Relaxed structures from a DFT study of these cases:
- off-center P on Ti's site in TiSi2 (Fddd)
- P on Si's site in TiSi2 (Fddd)
- an added P atom in TiSi2 (Fddd)
- P on Si's site near Si on Ti's site in TiSi2 (Fddd)

They can include metastable forms and reference structures, such as a clean host or a free molecule. Learned potentials proposed many of the starting structures, and made any amorphous part.

A periodic cell (PSi128Ti64), relaxed in r2SCAN:
193
Lattice="9.5576 8.2293 8.5228 -9.5576 -8.2293 8.5228 9.5576 -8.2293 -8.5228" pbc="T T T"
Si 8.344 -8.873 -6.376
Ti 9.56 -8.201 -4.263
Si 7.161 -6.876 -4.267
Si 9.556 -5.441 -4.262
Ti 7.161 -4.121 -4.261
Si 7.149 -9.5 -4.231
Si 3.601 -4.792 -2.17
Si 3.578 -13.067 -2.133
Ti 3.584 -10.293 -2.137
Si 5.961 -8.954 -2.125
Si 3.58 -7.532 -2.142
Si 8.354 -7.498 -2.131
Ti 5.969 -6.17 -2.138
Ti 10.744 -6.172 -2.132
Si 8.36 -4.835 -2.131
Si 13.125 -4.84 -2.137
Si 5.973 -3.397 -2.121
Si 10.747 -3.395 -2.133
Ti 8.357 -2.061 -2.13
Si 2.561 -5.737 -0.202
Si 2.336 -2.642 -0.074
Si 2.385 -13.677 -0.002
Si 2.386 -11.018 -0.005
Si 4.78 -9.587 -0.001
Ti 2.394 -8.281 0.003
Ti 7.175 -8.241 -0.003
Si 0.006 -6.879 0.015
Si 4.838 -6.949 -0.007
Si 9.557 -6.896 0
Si 7.171 -5.45 -0.007
Si 11.938 -5.448 -0.001
Ti 4.761 -4.122 0.009
Ti 9.553 -4.114 -0.001
Ti 14.322 -4.11 -0.014
Si 7.167 -2.788 0.003
Si 11.937 -2.775 -0.005
Si 4.791 -1.321 -0.011
Si 9.553 -1.338 0
Si 14.307 -1.306 -0.004
Ti 7.161 -0.001 0.002
Ti -0.045 -4.085 0.083
Si 2.045 -4.417 1.565
P -1.421 -3.066 1.943
Ti -1.202 -14.375 2.129
Si 1.192 -13.047 2.128
Si -1.201 -11.626 2.133
Si 3.581 -11.628 2.119
Ti 1.191 -10.285 2.128
Ti 5.975 -10.287 2.128
Si -1.212 -8.989 2.123
Si 3.59 -8.975 2.133
Si 8.366 -8.953 2.131
Si 1.189 -7.529 2.129
Si 6.001 -7.521 2.138
Ti -1.27 -6.243 2.133
Ti 3.641 -6.214 2.117
Ti 8.367 -6.171 2.13
Si 6.005 -4.845 2.129
Si 10.749 -4.834 2.13
Si 8.371 -3.385 2.136
Si 13.127 -3.388 2.119
Ti 10.751 -2.054 2.129
Ti 1.156 -2.003 2.127
Ti 6.006 -2.019 2.137
Ti 15.523 -2.035 2.126
Si 3.604 -0.659 2.116
Si 8.375 -0.712 2.13
Si 13.124 -0.71 2.131
Si 5.982 0.747 2.134
Si 10.749 0.727 2.13
Si 15.514 0.749 2.122
Si 1.191 0.768 2.131
Si 3.831 -3.201 2.255
Si 0.159 -4.325 2.815
Si 4.762 -10.992 4.241
Si 2.374 -6.88 4.243
Ti -2.352 -4.089 4.195
Ti 2.383 -4.103 4.208
Si 14.338 -2.783 4.25
Ti 2.386 -12.337 4.257
Si -0.006 -11.02 4.26
Si -2.406 -9.588 4.261
Si 2.386 -9.558 4.259
Si 7.163 -9.562 4.258
Ti -0.015 -8.288 4.253
Ti 4.775 -8.224 4.257
Ti 9.554 -8.228 4.26
Si -2.468 -6.958 4.263
Si 7.175 -6.889 4.265
Si 4.793 -5.448 4.257
Si 9.558 -5.446 4.261
Ti 7.177 -4.11 4.269
Ti 11.948 -4.112 4.259
Si 9.561 -2.773 4.262
Si 4.864 -2.743 4.348
Si 2.432 -1.286 4.259
Si 7.189 -1.311 4.272
Si 11.945 -1.339 4.26
Ti 4.787 0.017 4.266
Ti 9.561 0.01 4.264
Ti 14.334 0.005 4.257
Si 7.173 1.344 4.265
Si 11.947 1.337 4.255
Si 2.392 1.358 4.262
Si 4.776 2.786 4.257
Si 9.546 2.791 4.255
Si 14.334 2.771 4.25
Si 0.129 -2.573 4.441
Si -0.207 -5.778 4.483
Si 5.918 4.809 6.335
Ti -5.974 -10.29 6.386
Ti 3.576 -10.286 6.386
Si -3.591 -8.958 6.393
Si 1.194 -8.964 6.394
Si 5.967 -8.948 6.384
Si -5.977 -7.504 6.395
Si -1.205 -7.533 6.402
Si 3.579 -7.506 6.384
Si 8.36 -7.502 6.387
Ti -3.59 -6.178 6.397
Ti 1.213 -6.185 6.424
Ti 5.973 -6.172 6.391
Ti 10.751 -6.17 6.391
Si -1.231 -4.784 6.426
Si 3.585 -4.833 6.376
Si 8.368 -4.837 6.392
Si -3.585 -3.4 6.367
Si 1.233 -3.442 6.422
Si 6 -3.412 6.423
Si 10.749 -3.396 6.389
Ti -1.213 -2.05 6.416
Ti 8.363 -2.058 6.397
Ti 3.583 -2.047 6.404
Si 1.194 -0.711 6.397
Si 5.971 -0.718 6.399
Si 10.746 -0.734 6.387
Si 3.579 0.727 6.393
Si 8.359 0.722 6.397
Ti 10.724 2.04 6.361
Ti 5.963 2.056 6.385
Si 8.354 3.393 6.408
Si 10.719 4.808 6.405
Si 7.043 5.465 8.407
Ti -7.18 -8.216 8.526
Ti 2.381 -8.221 8.519
Ti 7.156 -8.219 8.516
Si -4.783 -6.886 8.525
Si -0.008 -6.896 8.527
Si 4.769 -6.886 8.515
Si 9.547 -6.866 8.522
Si -2.4 -5.462 8.53
Si 2.392 -5.44 8.532
Si 7.161 -5.444 8.519
Ti -4.778 -4.121 8.514
Ti -0.002 -4.115 8.532
Ti 4.77 -4.109 8.521
Ti 9.553 -4.111 8.521
Si -2.395 -2.792 8.528
Si 2.395 -2.768 8.534
Si 7.171 -2.768 8.534
Si 0.002 -1.335 8.525
Si 4.775 -1.334 8.526
Si 9.554 -1.332 8.52
Ti 2.385 0 8.522
Ti 7.163 0.001 8.525
Si 4.761 1.34 8.514
Si 7.137 2.767 8.514
Si 9.537 6.98 8.485
Si 5.966 -4.827 10.649
Si 5.929 0.693 10.639
Si 5.913 3.344 10.645
Ti -5.976 -6.159 10.652
Ti -1.197 -6.167 10.654
Ti 3.579 -6.169 10.651
Si -3.589 -4.826 10.654
Si 1.191 -4.841 10.655
Si -1.197 -3.389 10.655
Si 3.577 -3.397 10.658
Ti 1.189 -2.06 10.656
Ti 5.961 -2.063 10.654
Si 3.569 -0.726 10.653
Si 1.191 0.724 10.653
Ti 3.572 2.054 10.654
Ti -2.39 -4.111 12.782
Ti 2.375 -4.112 12.785
Si -0.009 -2.774 12.785
Si 4.771 -2.787 12.782
Si 2.383 -1.337 12.783
Ti 4.76 -0.014 12.788
Si 2.383 1.333 12.784
Si 4.767 2.779 12.791
Ti -1.205 -2.049 14.904
Si 1.196 -0.718 14.901

A periodic cell (PSi128Ti63), relaxed in r2SCAN:
192
Lattice="9.5576 8.2293 8.5228 -9.5576 -8.2293 8.5228 9.5576 -8.2293 -8.5228" pbc="T T T"
Si 8.355 -8.955 -6.393
Ti 8.364 -6.185 -6.387
Si 4.778 -11.008 -4.256
Si 7.166 -9.574 -4.263
Si 7.164 -6.909 -4.257
Ti 7.165 -4.122 -4.254
Ti 11.923 -4.13 -4.267
Si 9.535 -5.487 -4.236
Si 3.585 -13.052 -2.13
Ti 3.574 -10.282 -2.125
Si 5.983 -8.937 -2.141
Si 3.583 -7.505 -2.133
Si 8.368 -7.512 -2.127
Ti 5.976 -6.17 -2.127
Ti 10.755 -6.174 -2.123
Si 3.59 -4.823 -2.139
Si 8.358 -4.836 -2.109
Si 13.139 -4.842 -2.13
Si 5.973 -3.382 -2.126
Si 10.763 -3.386 -2.102
Ti 8.362 -2.055 -2.115
Ti 13.13 -2.065 -2.132
Si 2.398 -13.646 -0.005
Ti 0.02 -12.333 0.044
Ti 4.762 -12.317 0.007
Si 2.343 -10.919 0.049
Si 0.049 -9.553 -0.009
Si 4.806 -9.56 -0.034
Ti 2.366 -8.168 0.017
Ti 7.17 -8.219 -0.004
Si 4.775 -6.876 0.002
Si 9.558 -6.895 0.005
Si 11.947 -5.455 0.008
Si 2.396 -5.385 -0.025
Si 7.164 -5.448 0.007
Ti 0.001 -4.101 -0.002
Ti 4.777 -4.106 -0.001
Ti 9.556 -4.118 0.014
Si 2.389 -2.762 -0.001
Si 7.166 -2.781 0.008
Si 11.957 -2.781 0.013
Si 4.78 -1.332 0
Si 9.558 -1.332 0.005
Si 14.337 -1.337 -0.002
Ti 11.946 -0.002 0
Si 1.192 -13.288 2.147
Si -1.313 -11.707 2.107
Ti 5.95 -10.289 2.128
Si -1.284 -8.925 2.135
Si 3.693 -8.909 2.068
Si 8.36 -8.944 2.126
Si 5.973 -7.498 2.129
P 1.196 -7.326 2.102
Ti -1.158 -6.175 2.126
Ti 3.548 -6.171 2.121
Ti 8.36 -6.171 2.135
Si 1.193 -4.842 2.127
Si 5.972 -4.829 2.131
Si 10.754 -4.837 2.137
Si -1.195 -3.391 2.131
Si 3.583 -3.388 2.131
Si 8.36 -3.39 2.137
Si 13.146 -3.395 2.136
Ti 5.972 -2.056 2.131
Ti 10.752 -2.058 2.131
Ti 15.529 -2.059 2.131
Ti 1.193 -2.048 2.131
Si 3.588 -0.722 2.129
Si 8.358 -0.725 2.125
Si 13.143 -0.726 2.128
Si 1.192 0.67 2.133
Si 5.973 0.719 2.126
Si 10.753 0.721 2.124
Si 15.53 0.717 2.131
Ti 3.576 2.051 2.132
Si 3.688 -11.704 2.181
Si 1.21 -10.729 2.361
Ti 0.045 -8.227 4.183
Ti 4.755 -8.249 4.247
Si 4.778 -5.446 4.249
Ti 9.558 0.003 4.246
Si 4.798 -11.012 4.292
Si -2.395 -9.574 4.281
Si 7.173 -9.566 4.252
Si 2.402 -9.531 4.259
Ti -4.775 -8.22 4.265
Ti 9.551 -8.229 4.258
Si -2.378 -6.88 4.251
Si 2.412 -6.905 4.27
Si 7.162 -6.898 4.262
Si -4.777 -5.446 4.263
Si -0.008 -5.405 4.275
Si 9.557 -5.449 4.266
Ti -2.388 -4.113 4.264
Ti 2.387 -4.111 4.259
Ti 7.168 -4.118 4.265
Ti 11.947 -4.114 4.263
Si 0.001 -2.775 4.262
Si 4.778 -2.78 4.261
Si 9.558 -2.78 4.263
Si 2.393 -1.345 4.264
Si 7.169 -1.336 4.258
Si 11.95 -1.332 4.258
Ti -0.003 -0.02 4.269
Ti 4.78 -0.004 4.263
Ti 14.333 0 4.262
Si 2.39 1.316 4.274
Si 7.167 1.33 4.258
Si 11.946 1.336 4.255
Si 4.783 2.761 4.262
Si 9.56 2.78 4.261
Si 14.334 2.775 4.261
Ti 7.169 4.105 4.266
Si -0.066 -11.113 4.353
Ti -5.972 -10.277 6.391
Si 1.189 -8.978 6.384
Si 5.968 -8.956 6.388
Si -3.589 -8.943 6.396
Si -5.978 -7.497 6.39
Si -1.181 -7.518 6.37
Si 3.588 -7.517 6.398
Si 8.362 -7.506 6.389
Ti -3.581 -6.174 6.386
Ti 1.194 -6.188 6.378
Ti 5.971 -6.169 6.391
Ti 10.753 -6.155 6.402
Si -1.197 -4.835 6.397
Si 3.579 -4.842 6.386
Si 8.37 -4.824 6.404
Si -3.586 -3.389 6.392
Si 1.197 -3.398 6.394
Si 5.97 -3.4 6.386
Si 10.756 -3.367 6.403
Ti -1.195 -2.056 6.393
Ti 3.587 -2.062 6.394
Ti 8.373 -2.052 6.39
Si 1.199 -0.724 6.399
Si 5.979 -0.729 6.39
Si 10.75 -0.734 6.377
Si 3.588 0.716 6.398
Si 8.365 0.708 6.373
Ti 10.758 2.05 6.395
Ti 5.98 2.054 6.395
Si 8.37 3.389 6.396
Si 5.982 4.826 6.403
Si 10.753 4.839 6.387
Ti 8.361 6.171 6.39
Ti -7.166 -8.232 8.518
Ti -2.385 -8.226 8.514
Ti 7.168 -8.229 8.518
Si -4.778 -6.89 8.521
Si 0.001 -6.895 8.515
Si 4.78 -6.901 8.521
Si 9.558 -6.898 8.519
Si 2.386 -5.453 8.516
Si 7.169 -5.46 8.525
Si -2.392 -5.448 8.519
Ti -0.003 -4.114 8.523
Ti 4.778 -4.124 8.516
Si -2.383 -2.776 8.527
Si 2.391 -2.781 8.524
Si 7.164 -2.765 8.5
Si -0.001 -1.338 8.525
Si 4.776 -1.335 8.531
Ti 2.396 -0.003 8.53
Ti 7.191 -0.011 8.518
Si 4.784 1.332 8.524
Si 9.533 1.331 8.498
Si 7.169 2.79 8.531
Ti 4.78 4.11 8.526
Si 7.17 5.454 8.525
Si 9.554 6.894 8.52
Ti -1.195 -6.173 10.65
Ti 3.584 -6.175 10.649
Si -3.576 -4.851 10.649
Si 1.195 -4.837 10.65
Si 3.586 -3.399 10.648
Si 5.982 0.723 10.649
Si 5.961 -4.855 10.654
Si -1.197 -3.398 10.657
Ti 1.195 -2.058 10.654
Ti 5.995 -2.064 10.655
Si 3.588 -0.717 10.661
Si 1.196 0.72 10.657
Ti 3.59 2.056 10.657
Si 5.976 3.394 10.656
Ti 2.391 -4.112 12.779
Si -0.002 -2.779 12.782
Si 4.771 -2.779 12.78
Si 2.39 -1.333 12.783
Si 2.385 1.34 12.787
Si 1.194 -0.714 14.912

A periodic cell (PSi128Ti63), relaxed in r2SCAN:
192
Lattice="9.5576 8.2293 8.5228 -9.5576 -8.2293 8.5228 9.5576 -8.2293 -8.5228" pbc="T T T"
Si 8.365 -8.946 -6.394
Ti 8.37 -6.183 -6.397
Si 4.779 -11.008 -4.26
Si 7.172 -9.566 -4.265
Ti 4.776 -8.224 -4.254
Si 7.168 -6.89 -4.264
Si 4.784 -5.446 -4.259
Si 9.559 -5.436 -4.271
Si 3.592 -13.1 -2.16
Ti 3.567 -10.309 -2.105
Si 5.989 -8.944 -2.145
Si 3.567 -7.529 -2.111
Si 8.368 -7.502 -2.135
Ti 5.97 -6.179 -2.126
Ti 10.753 -6.156 -2.141
Si 3.581 -4.845 -2.132
Si 8.362 -4.832 -2.131
Si 13.139 -4.833 -2.134
Si 5.977 -3.392 -2.133
Si 10.754 -3.371 -2.121
Ti 3.585 -2.061 -2.131
Ti 13.141 -2.063 -2.114
P 2.371 -11.068 -0.08
Si 2.403 -13.707 -0.01
Ti 0.039 -12.362 -0.031
Ti 4.741 -12.321 -0.013
Si -0.013 -9.593 0.047
Si 4.835 -9.551 -0.024
Ti 7.169 -8.221 -0.007
Si 4.769 -6.89 0.007
Si 9.56 -6.892 -0.005
Si 2.386 -5.454 -0.002
Si 7.165 -5.445 -0.002
Si 11.945 -5.449 -0.003
Ti 4.776 -4.12 -0.002
Ti 9.555 -4.116 0.004
Si 2.391 -2.782 0
Si 7.165 -2.781 -0.003
Si 11.948 -2.782 0.01
Si 4.778 -1.344 0.004
Si 9.551 -1.334 0.013
Si 14.339 -1.33 0.008
Ti 2.392 -0.022 -0.004
Ti 11.948 0.003 0.013
Ti 16.728 -0.001 0
Ti 2.357 -8.31 0.053
Si 1.203 -13.176 2.114
Si -1.246 -11.702 2.074
Si 3.635 -11.689 2.147
Ti 5.949 -10.295 2.132
Si 3.686 -8.902 2.119
Si 8.359 -8.948 2.124
Si 5.978 -7.501 2.134
Si 1.199 -7.273 2.15
Ti -1.189 -6.153 2.131
Ti 3.578 -6.166 2.141
Ti 8.36 -6.172 2.128
Si 1.198 -4.78 2.135
Si 5.972 -4.837 2.132
Si 10.75 -4.835 2.126
Si -1.197 -3.388 2.129
Si 3.589 -3.391 2.132
Si 8.359 -3.393 2.127
Si 13.146 -3.389 2.129
Ti 5.977 -2.059 2.132
Ti 10.754 -2.055 2.132
Ti 15.531 -2.056 2.134
Ti 1.197 -2.046 2.13
Si 3.588 -0.72 2.133
Si 8.359 -0.721 2.133
Si 13.145 -0.723 2.139
Si 1.2 0.729 2.126
Si 5.974 0.722 2.13
Si 10.752 0.724 2.136
Si 15.531 0.72 2.136
Ti 3.582 2.047 2.12
Ti 8.359 2.059 2.131
Ti 13.144 2.057 2.136
Si -1.342 -8.839 2.196
Si 1.066 -9.814 2.36
Ti -2.367 -12.321 4.245
Ti 2.377 -12.335 4.249
Ti 0.017 -8.22 4.249
Ti 11.952 -4.119 4.247
Si 9.546 -2.778 4.244
Si -0.01 -11.053 4.279
Si 4.784 -11.007 4.283
Si -2.414 -9.569 4.297
Si 7.173 -9.568 4.256
Si 2.442 -9.498 4.333
Ti -4.779 -8.224 4.264
Ti 4.772 -8.234 4.267
Si -2.393 -6.878 4.257
Si 2.409 -6.865 4.291
Si 7.168 -6.894 4.263
Si 9.558 -5.452 4.254
Si 0.003 -5.43 4.273
Si 4.781 -5.439 4.267
Ti -2.388 -4.109 4.263
Ti 2.394 -4.096 4.271
Ti 7.169 -4.115 4.261
Si 0 -2.767 4.262
Si 4.78 -2.772 4.261
Si 2.392 -1.335 4.265
Si 7.169 -1.335 4.266
Si 11.949 -1.335 4.267
Ti 0.001 -0.003 4.261
Ti 4.78 0.002 4.263
Ti 9.558 -0.001 4.259
Si 2.392 1.336 4.261
Si 7.168 1.331 4.259
Si 11.948 1.335 4.268
Si 4.773 2.772 4.253
Si 9.56 2.775 4.263
Ti 7.167 4.106 4.262
Ti 11.951 4.114 4.26
Si 10.749 -3.384 6.347
Ti -1.187 -10.278 6.397
Si 1.186 -8.956 6.413
Si 5.975 -8.961 6.396
Si -3.595 -8.943 6.403
Si -5.979 -7.511 6.392
Si -1.19 -7.503 6.389
Si 3.588 -7.511 6.411
Si 8.363 -7.519 6.388
Ti -3.585 -6.175 6.388
Ti 1.194 -6.17 6.4
Ti 5.971 -6.173 6.395
Ti 10.75 -6.161 6.391
Si -1.196 -4.834 6.395
Si 3.58 -4.833 6.397
Si 8.359 -4.846 6.388
Si -3.588 -3.392 6.392
Si 1.192 -3.39 6.398
Si 5.968 -3.401 6.385
Ti -1.197 -2.055 6.392
Ti 3.585 -2.058 6.394
Ti 8.376 -2.069 6.397
Si 1.194 -0.715 6.392
Si 5.975 -0.728 6.393
Si 10.734 -0.737 6.389
Si 3.582 0.718 6.391
Si 8.361 0.711 6.389
Ti 10.749 2.043 6.4
Ti 5.974 2.058 6.386
Si 8.368 3.385 6.388
Si 5.98 4.83 6.397
Si 10.752 4.829 6.391
Ti 8.361 6.164 6.39
Ti -2.389 -8.228 8.522
Si -4.774 -6.905 8.519
Si 0 -6.891 8.528
Si 4.783 -6.896 8.531
Si 9.56 -6.909 8.512
Si -2.392 -5.452 8.518
Si 7.168 -5.463 8.522
Si 2.39 -5.449 8.528
Ti -0.004 -4.113 8.528
Ti 4.779 -4.122 8.521
Si -2.383 -2.785 8.529
Si 2.391 -2.777 8.525
Si 7.154 -2.785 8.502
Si -0.001 -1.334 8.522
Si 4.773 -1.338 8.531
Ti 2.393 0 8.523
Ti 7.179 -0.019 8.529
Si 4.777 1.335 8.516
Si 9.548 1.303 8.517
Si 7.167 2.78 8.518
Ti 4.778 4.115 8.52
Ti 9.555 4.116 8.518
Si 7.169 5.453 8.525
Si 9.556 6.885 8.519
Si -3.592 -4.84 10.642
Si 1.193 0.721 10.65
Si 5.953 0.746 10.647
Ti 3.582 2.06 10.65
Si 5.976 3.4 10.649
Si 1.194 -4.835 10.656
Si 5.977 -4.842 10.651
Si -1.197 -3.399 10.659
Si 3.586 -3.4 10.65
Ti 1.193 -2.058 10.653
Ti 5.998 -2.059 10.655
Si 3.584 -0.717 10.657
Si -0.001 -2.781 12.783
Si 4.772 -2.78 12.778
Si 2.39 -1.338 12.783
Ti -0.003 -0.003 12.778
Si 2.387 1.332 12.78
Si 4.785 2.783 12.775
Si 1.193 -0.723 14.91

A periodic cell (PSi128Ti63), relaxed in r2SCAN:
192
Lattice="9.5576 8.2293 8.5228 -9.5576 -8.2293 8.5228 9.5576 -8.2293 -8.5228" pbc="T T T"
Si 8.358 -8.937 -6.392
Si 7.166 -9.567 -4.26
Ti 4.775 -8.228 -4.257
Si 7.171 -6.895 -4.267
Si 9.567 -5.466 -4.251
Si 4.774 -11.006 -4.248
Ti 11.952 -4.149 -4.227
Si 3.577 -13.06 -2.122
Ti 3.56 -10.289 -2.107
Si 5.977 -8.944 -2.136
Si 3.578 -7.507 -2.119
Si 8.367 -7.506 -2.132
Ti 5.977 -6.174 -2.136
Ti 10.758 -6.164 -2.13
Si 3.586 -4.832 -2.135
Si 8.369 -4.831 -2.141
Si 13.149 -4.845 -2.111
Si 5.987 -3.393 -2.148
Si 10.751 -3.383 -2.108
Ti 13.142 -2.066 -2.126
Si -0.008 -15.123 0.008
Si 2.388 -13.681 0.005
Ti -0.035 -12.357 0.044
Ti 4.746 -12.315 0.019
Si 4.792 -9.563 -0.022
Ti 2.373 -8.204 0.029
Ti 7.168 -8.221 -0.003
Si 4.787 -6.871 0.002
Si 9.561 -6.897 0
Si 11.948 -5.455 0.011
Si 2.388 -5.422 -0.01
Si 7.173 -5.44 -0.007
Ti 4.782 -4.103 -0.009
Ti 9.556 -4.121 0.009
Si 2.392 -2.759 -0.002
Si 7.174 -2.777 -0.011
Si 11.95 -2.788 0.008
Si 4.78 -1.33 -0.002
Si 9.556 -1.338 -0.006
Si 14.336 -1.34 0.004
Ti 2.388 -0.003 0.001
Ti 11.943 -0.005 -0.001
Ti 16.723 -0.004 -0.001
Si 2.326 -11.039 0.055
Si 1.303 -9.611 2.045
Ti -1.203 -14.372 2.132
Si 1.232 -13.152 2.148
P -1.255 -11.69 2.108
Ti 5.947 -10.283 2.133
Si -1.279 -8.883 2.141
Si 8.364 -8.945 2.127
Si 3.729 -8.832 2.09
Si 5.999 -7.477 2.138
Si 1.208 -7.191 2.117
Ti -1.186 -6.156 2.123
Ti 8.366 -6.166 2.13
Ti 3.59 -6.136 2.13
Si 5.978 -4.826 2.125
Si 10.755 -4.836 2.136
Si 1.196 -4.732 2.128
Si -1.199 -3.383 2.131
Si 3.591 -3.376 2.127
Si 8.364 -3.386 2.13
Si 13.142 -3.395 2.139
Ti 5.978 -2.053 2.125
Ti 10.751 -2.057 2.133
Ti 15.527 -2.059 2.136
Ti 1.195 -2.031 2.131
Si 3.587 -0.713 2.132
Si 8.362 -0.724 2.125
Si 13.14 -0.728 2.133
Si 1.187 0.73 2.135
Si 5.975 0.723 2.125
Si 10.751 0.722 2.128
Si 15.526 0.709 2.132
Ti 3.582 2.045 2.133
Ti 13.132 2.047 2.131
Si 3.617 -11.69 2.183
Ti -2.36 -12.329 4.208
Si 0.084 -11.045 4.221
Ti 0.048 -8.246 4.192
Si 4.793 -11.017 4.282
Si -2.391 -9.554 4.28
Si 2.408 -9.607 4.251
Si 7.177 -9.568 4.256
Ti -4.773 -8.222 4.264
Ti 4.784 -8.236 4.266
Si -2.383 -6.885 4.254
Si 2.422 -6.894 4.272
Si 7.177 -6.893 4.267
Si -4.779 -5.442 4.268
Si 0.008 -5.437 4.263
Si 4.784 -5.436 4.263
Si 9.56 -5.45 4.265
Ti -2.387 -4.111 4.266
Ti 2.396 -4.097 4.266
Ti 7.172 -4.115 4.261
Ti 11.945 -4.116 4.266
Si -0.001 -2.769 4.262
Si 4.78 -2.769 4.255
Si 9.556 -2.785 4.262
Si 2.393 -1.339 4.266
Si 7.167 -1.334 4.259
Si 11.952 -1.338 4.263
Ti 0 -0.015 4.267
Ti 4.781 0 4.263
Ti 9.558 -0.002 4.257
Si 2.388 1.323 4.269
Si 7.168 1.332 4.255
Si 11.943 1.331 4.263
Si 4.783 2.768 4.264
Si 9.559 2.777 4.259
Si 14.325 2.772 4.266
Ti 7.172 4.106 4.265
Ti -5.964 -10.286 6.386
Ti -1.173 -10.299 6.368
Si -3.582 -8.951 6.394
Si 1.198 -8.979 6.377
Si 5.976 -8.963 6.395
Si -5.976 -7.507 6.393
Si -1.176 -7.523 6.367
Si 3.586 -7.52 6.398
Si 8.365 -7.518 6.394
Ti -3.581 -6.179 6.388
Ti 1.197 -6.185 6.383
Ti 5.966 -6.18 6.388
Ti 10.748 -6.164 6.404
Si -1.194 -4.842 6.395
Si 3.575 -4.846 6.39
Si 8.36 -4.845 6.396
Si -3.591 -3.392 6.4
Si 1.191 -3.399 6.393
Si 5.955 -3.41 6.373
Si 10.741 -3.381 6.401
Ti -1.199 -2.059 6.394
Ti 3.584 -2.065 6.394
Ti 8.36 -2.066 6.393
Si 1.196 -0.722 6.398
Si 5.97 -0.735 6.393
Si 10.756 -0.733 6.391
Si 3.585 0.708 6.396
Si 8.358 0.714 6.379
Ti 5.98 2.051 6.391
Ti 10.753 2.056 6.391
Si 8.368 3.391 6.389
Si 5.982 4.825 6.402
Si 10.758 4.838 6.386
Ti 8.364 6.168 6.392
Ti -2.384 -8.225 8.512
Si -4.779 -6.89 8.522
Si -0.001 -6.897 8.516
Si 4.774 -6.901 8.523
Si 2.382 -5.455 8.52
Si 7.141 -5.475 8.513
Si -2.398 -5.446 8.521
Ti -0.007 -4.114 8.525
Ti 4.77 -4.124 8.513
Si -2.387 -2.778 8.532
Si 2.385 -2.781 8.522
Si 7.124 -2.801 8.486
Si -0.004 -1.336 8.525
Si 4.769 -1.34 8.536
Si 9.542 -1.32 8.494
Ti 2.395 -0.007 8.53
Ti 7.177 -0.02 8.52
Si 4.78 1.332 8.521
Si 9.535 1.351 8.497
Si 7.167 2.789 8.519
Ti 4.78 4.113 8.531
Ti 9.554 4.137 8.513
Si 7.167 5.456 8.526
Si 9.553 6.898 8.52
Ti -1.197 -6.172 10.649
Si 5.918 -4.882 10.644
Si 3.577 -3.405 10.643
Si 5.968 0.731 10.645
Si -3.59 -4.837 10.656
Si 1.192 -4.837 10.652
Si -1.199 -3.399 10.657
Ti 1.195 -2.058 10.653
Ti 6.025 -2.085 10.65
Si 3.587 -0.72 10.662
Si 1.197 0.721 10.657
Ti 3.59 2.054 10.659
Si 5.976 3.391 10.659
Ti 2.395 -4.112 12.779
Si -0.001 -2.78 12.782
Si 4.779 -2.783 12.766
Si 2.393 -1.336 12.784
Ti -0.001 -0.002 12.784
Si 2.388 1.337 12.79
Si 1.197 -0.719 14.915
